First-principles data

Task: estimate the r2SCAN result for SrTi₂O₅ (C2).
Answer: m_e* along b 0.67 m_0, electron effective mass at 4° from the normal to the bc plane 1.2 m_0 and conduction-band effective mass at 4° from the c axis 2.6 m_0

Q: What does r2SCAN+rVV10 give for K2Ag2TiS4 (P42/mcm)?
A: The ab-plane effective electron mass is 1.5 m_0 and the electron effective mass along [001] is 1.1 m_0.

Q: What does r2SCAN+rVV10 give for Ag₂TeSeS₂ (Cc)?
A: The electron effective mass at 6° from [101̄] is 0.33 m_0, the m_e* along b is 0.42 m_0 and the electron effective mass at 3° from [101] is 1.1 m_0.

Task: estimate the r2SCAN+rVV10 result for C14H10Cl2O2 (P-1).
Answer: conduction-band effective mass at 15° from the c axis 1.6 m_0 and conduction-band effective mass 16° off the ac-plane normal 5.7 m_0

Q: What does r2SCAN give for BaGe(BO₃)₂ (R3̄)?
A: The ab-plane effective electron mass is 0.87 m_0 and the electron effective mass along [001] is 6.5 m_0.

Task: estimate the r2SCAN+rVV10 result for Cs₂UAs₂S₆ (C2/m).
Answer: m_e* along b 31 m_0 and conduction-band effective mass at 2° from the c axis 41 m_0

Q: What does r2SCAN+U+rVV10 give for KIn₂CrCl₆ (P2₁/c)?
A: The effective mass of electrons at an angle of 4° to the normal of the ab plane is 3.6 m_0, the m_e* along b is 4.2 m_0 and the electron mass 4° off the a-axis is 5.1 m_0.

Task: estimate the r2SCAN+U result for CoZrF₆ (R3̄m).
Answer: ab-plane effective electron mass 13 m_0 and electron effective mass along [001] 9.2 m_0

Q: What does r2SCAN give for Ba₂GeSi₃O₁₀ (P2₁)?
A: The electron effective mass at 28° from [101̄] is 0.51 m_0, the m_e* along b is 0.53 m_0 and the effective electron mass m*_e (∥ [101]) is 0.53 m_0.

Q: What does r2SCAN give for SrCaB₅O₉Cl·H₂O (P1)?
A: The electron effective mass at 11° from [11̄0] is 0.49 m_0, the electron effective mass at 18° from [110] is 0.56 m_0 and the effective mass of electrons at an angle of 15° to the normal of the ab plane is 0.65 m_0.

Task: estimate the r2SCAN+rVV10 result for Tl₂YGaCl₆ (R3̄).
Answer: ab-plane effective electron mass 1.1 m_0 and electron effective mass along [001] 0.44 m_0

Task: estimate the r2SCAN+rVV10 result for C₇H₆BrCl (Pna2₁).
Answer: electron mass parallel to the a-axis 2.1 m_0 and electron effective mass along [001] 12 m_0